Simulation summary

Q: What does ωB97M-V/SMD//B3LYP-D4 give for the aqueous reaction of water with the SiGe model cluster GeH(SiH$_3$)$_2$-SiH$_3$ that breaks the Ge–Si bond (direct reaction in pure water with 3 more waters included explicitly, no intermediate adduct) (remark: this method missed its lab check)?
A: The ΔE$_{el}$(separated reactants → reactant complex) is -20.0 kJ mol⁻¹, the electronic energy of the transition state relative to the separated reactants (Ge-O forms, Ge-Si breaks and 4 H transfers) is 165.8 kJ/mol and the electronic energy ΔE of the product complex referenced to the free reactants is -3.4 kJ mol⁻¹.

Q: What does DFT-r2SCAN give for Si interstitial migration in Zr (zirconium) (space group P6$_3$/mmc) (remark: not checked against measurements; activation energies built on it missed their lab check)?
A: The activation energy for migration within the (001) plane is 0.62 eV and the migration barrier in all three dimensions is 0.77 eV.

Task: estimate the DFT (LDA) result for polar orthorhombic (Pca21) Hf$_{0.5}$Zr$_{0.5}$O$_2$ with Ca on 6.25% of the cation sites and Nb on 12.5% of the cation sites (σ = 0, Hf$_{13}$Zr$_{13}$Nb$_4$Ca$_2$O$_{64}$ SQS (one configuration), lowest path found for P reversal of 32 f.u., no constraint on the path) (remark: not checked against measurements).
Answer: polarization reversal barrier 30.5 meV per formula unit

Task: estimate the r2SCAN+rVV10 result for Hf-for-Al substitution at the (21-30) 180° domain wall of wurtzite-structure AlN (+2% biaxial basal-plane strain, IDB* whose step shifts kinks spaced 2½ cells apart, defect in charge state +1, 82 Å² of boundary per defect).
Answer: minimum bond length at Hf in the minimum-energy configuration at the domain wall 2.02 Å, net Bader charge of Hf at its preferred position at the wall 2.37 e, d$_{min}$(Hf) in the preferred domain 2.04 Å and AIM charge of Hf (Bader partitioning) in the domain of lowest energy 2.35 e

Task: estimate the transition-state theory on r2SCAN+rVV10 result for the reaction HfCl4 → HfCl4* (between the inhibitors) at a full inhibitor layer of bis(dimethylamino)dimethylsilane (bound by SiMe2(NMe2)2 → SiC4H12N* + C2H6N*; 1.3 per nm²) on clean TiSi$_2$(001) with the C54 structure (1.57 nm² periodic slab, gas held at 10 Pa) (remark: not checked against measurements; from a constrained structure, not a true saddle; the slab has a lower form; the top may be a constrained point on the way into the layer; with estimated vibrations).
Answer: log10 of the frequency factor for reaction of the adsorbed molecule in s⁻¹ at 250 °C 13.5 and lg(k/s⁻¹) for the reaction starting from the adsorbed state, 250 °C 12.4

Q: What does DFT-r2SCAN give for a substitutional Au impurity at the Ga site (Au$_\text{Ga}$) in alpha-gallium(III) nitride (energetically preferred configuration in each charge state) (remark: not checked against measurements)?
A: The V$_{rel}$ (q = 0) is 7.9 Å^3, the rate of change of formation energy with (001) in-plane biaxial tensile strain at charge 0 is -178 meV/%, the strain derivative of the defect formation energy for uniaxial stress along [100] (tensile strain positive), charge state 0, minimum over defect orientations is -110 meV/% and the maximum ∂E$_{form}$/∂ε over orientations, uniaxial tension along [100] with lateral relaxation, charge state 0 is -35 meV/%.

Q: What does optB88-vdW//rev-vdW-DF2 give for acac ligand transfer from adsorbed Rh(acac)2 to the Rh(111) surface leaving adsorbed Rh(acac) (acac: acetylacetonate) (remark: this method puts whole depositions too far uphill)?
A: The reaction energy E$_{rxn}$, non-interacting separate adsorbates is 0.78 eV.

Task: estimate the r2SCAN+rVV10//rev-vdW-DF2 result for the reaction Ru(tmm)* → Ru* + tmm* on Ru(10-11) (tmm: trimethylenemethane) (remark: the same calculation in rev-vdW-DF2 missed its lab check; an earlier saddle may be higher).
Answer: intrinsic activation energy of the surface step, from the adsorbed reactant 0.36 eV